Crystal, Space group, Case, Functional, Remark, Result
K2H6SnO6, R-3, "neutral tin-site vacancy (V_Sn), 60 atoms/cell", hybrid DFT (HSE06), -, calculated maximum gap around the Fermi energy 4.238 eV; calculated gap between the highest occupied and lowest unoccupied levels 4.238 eV
hexagonal Ti3Sn, -, -, DFT (PBEsol), -, atomic volume 17 Å3/atom
MgIn2ZnSn2, Ibam, -, DFT (r2SCAN), -, atomic volume 25 Å3/atom
Ti4SiC2Sb, P-6m2, "(11-20) surface, 4.7 Å film", r2SCAN+SOC, doubtful: it includes the strain energy of another functional's geometry, γ_surf 2.0 J m⁻²
Ti5Zn2Al, I4/mmm, -, PET-MAD-S 1.6 (machine-learned potential), -, atomic volume 16 Å3/atom
K2ZnSi2O6, C222_1, "fluorine replacing oxygen (F_O) (site 1 of 4), sublattice concentration 1/24", DFT (r2SCAN), -, a-axis length 6.444 Å; unit cell dimension b 9.612 Å; unit-cell edge length c 10.44 Å; average of the 2 shortest interatomic distances from the doping site 1.838 Å; atomic volume change ΔΩ/Ω0 3.090 %
TiTaCo2Al2, Pm, -, MS0, -, calculated band gap 0.0 eV
CdZn3S3Se, Cm, -, MS-PBEl, -, calculated band gap 1.9 eV
InGa3Al4Se8, P3m1, "neutral gallium antisite on the selenium site (Ga_Se) (site 5 of 8), pure-element reservoirs, 48-atom supercell", DFT-LDA, doubtful: it includes the strain energy of another functional's geometry, ΔEf 2.8 eV
Mg2SiO4, Cmc21, "Nb substituting for Si, 1 in 6", DFT (r2SCAN), -, net μ_spin per cell 1 μ_B; maximum atom-resolved spin moment 0.461 μ_B
GaAl4As4Sb, F222, "boron replacing aluminum (B_Al) (next to 2 As and 2 Sb), sublattice concentration 1/12", DFT (PBEsol), -, calculated maximum gap around the Fermi energy 0.690 eV; calculated gap between the highest occupied and lowest unoccupied levels 0.690 eV
MgCu3Ga2, P6_3/mmc, "(10-10) surface plane, 3.6-Å-thick slab", DFT (PBEsol), -, electron work function 4.4 eV